{"formula": "V₄Fe₅Al intermetallic", "sg": "P4/mmm", "case": "(101)-oriented surface, 11.1 Å slab", "xc": "DFT-r2SCAN", "remark": "doubtful", "surface energy σ [J m⁻²]": 2.8}
{"formula": "Ag₄CuAl₃ intermetallic", "sg": "P2/m", "case": "(110)-oriented surface, 7.4 Å slab", "xc": "HSEsol", "remark": "doubtful: it includes the strain energy of another functional's geometry", "surface energy σ [J m⁻²]": 0.9}
{"formula": "manganese cobalt silicide (Mn₂Co₃Si)", "sg": "Cmmm", "case": "(010)-oriented surface, 11.9 Å slab", "xc": "PET-OMat-S (machine-learned potential)", "surface energy σ [J m⁻²]": 2.0}
{"formula": "CeScSi", "sg": "I4/mmm", "case": "(001) surface, 7.8 Å film", "xc": "PBEsol+SOC", "surface energy σ [J m⁻²]": 0.9}
{"formula": "cerium cobalt antimonide (CeCoSb₂)", "sg": "P4/nmm", "case": "(100)-oriented surface, 8.6 Å slab", "xc": "PET-OMat-S (machine-learned potential)", "surface energy σ [J m⁻²]": 0.8}
{"formula": "indium gallium aluminum oxide (InGa₂AlO₆)", "sg": "R3̄", "case": "(112̄0)-oriented surface, 7.8 Å slab", "xc": "TM", "remark": "doubtful: it includes the strain energy of another functional's geometry", "surface energy σ [J m⁻²]": 1.5}
{"formula": "ScTaRuFe intermetallic", "sg": "F4̄3m", "case": "(110)-oriented surface, 8.7 Å slab", "xc": "DFT (LDA)", "remark": "doubtful: it includes the strain energy of another functional's geometry", "surface energy σ [J m⁻²]": 2.6}
{"formula": "LaPd₄Sn₂ intermetallic", "sg": "I4/mcm", "case": "(101)-oriented surface, 14.6 Å slab", "xc": "DFT-PBEsol", "surface energy σ [J m⁻²]": 1.3}
{"formula": "hafnium nitride (Hf₆N₅)", "sg": "C2/m", "case": "(110)-oriented surface, 13.7 Å slab", "xc": "DFT-HSE06", "remark": "doubtful: it includes the strain energy of another functional's geometry", "surface energy σ [J m⁻²]": 2.4}
{"formula": "cadmium zinc sulfide (Cd₄ZnS₅)", "sg": "R3m", "case": "(112̄0)-oriented surface, 6.1 Å slab", "xc": "DFT-r2SCAN", "surface energy σ [J m⁻²]": 0.5}
{"formula": "MnAsSe(001) slab", "sg": "P2₁/c", "case": "5.3 Å slab", "xc": "DFT-HSE06", "remark": "doubtful: it includes the strain energy of another functional's geometry", "surface energy σ [J m⁻²]": -0.1}
{"formula": "Mg₄Y₃Cu₂ intermetallic", "sg": "C2/m", "case": "(100)-oriented surface, 7.7 Å slab", "xc": "DFT-PBEsol", "surface energy σ [J m⁻²]": 1.0}
{"formula": "RuPtNi₂Al₂ intermetallic", "sg": "P4mm", "case": "(110)-oriented surface, 5.9 Å slab", "xc": "DFT-HSE06", "remark": "doubtful: it includes the strain energy of another functional's geometry", "surface energy σ [J m⁻²]": 2.0}
{"formula": "Ti₅Co₄Al intermetallic", "sg": "P4/mmm", "case": "(110)-oriented surface, 4.1 Å slab", "xc": "MACE-MPA-0 (machine-learned potential)", "surface energy σ [J m⁻²]": 1.7}
{"formula": "cerium copper silicide (CeCu₂Si₂)", "sg": "I4/mmm", "case": "(100)-oriented surface, 8.1 Å slab", "xc": "HISS", "remark": "doubtful: it includes the strain energy of another functional's geometry", "surface energy σ [J m⁻²]": 1.8}
{"formula": "barium strontium bismuth fluoride (BaSrBiF₂)", "sg": "I4mm", "case": "(100)-oriented surface, 4.1 Å slab", "xc": "DFT-PBEsol", "surface energy σ [J m⁻²]": 0.5}
{"formula": "titanium molybdenum carbide (TiMoC)", "sg": "R3m", "case": "(112̄0)-oriented surface, 9.1 Å slab", "xc": "DFT-r2SCAN", "surface energy σ [J m⁻²]": 3.2}
{"formula": "SrLaIn", "sg": "P63/mmc", "case": "(10-10) surface, 9.7 Å film", "xc": "PET-MAD-S 1.6 (machine-learned potential)", "surface energy σ [J m⁻²]": 1.0}
{"formula": "hafnium titanium niobium nitride (Hf₂TiNbN₄)", "sg": "R3m", "case": "(112̄0)-oriented surface, 6.2 Å slab", "xc": "DFT-PBEsol", "surface energy σ [J m⁻²]": 2.8}
{"formula": "cesium aluminum hydride (CsAlH₂)", "sg": "Cmcm", "case": "(100)-oriented surface, 11.9 Å slab", "xc": "vdW-DF", "remark": "doubtful: it includes the strain energy of another functional's geometry", "surface energy σ [J m⁻²]": 0.4}
{"formula": "YLaSeS(112̄0) slab", "sg": "R3m", "case": "4.0 Å slab", "xc": "DFT-PBEsol", "surface energy σ [J m⁻²]": 1.1}
{"formula": "zirconium iridium phosphide (Zr₂IrP)", "sg": "P2₁/m", "case": "(001)-oriented surface, 14.1 Å slab", "xc": "DFT-r2SCAN", "surface energy σ [J m⁻²]": 1.9}
{"formula": "YSc₂Pd₄Zn intermetallic", "sg": "R3̄m", "case": "(112̄0)-oriented surface, 11.4 Å slab", "xc": "DFT-PBEsol", "surface energy σ [J m⁻²]": 1.3}
{"formula": "yttrium nickel silicide (Y₃Ni₂Si₂)", "sg": "Immm", "case": "(010)-oriented surface, 6.1 Å slab", "xc": "DFT-r2SCAN", "surface energy σ [J m⁻²]": 1.6}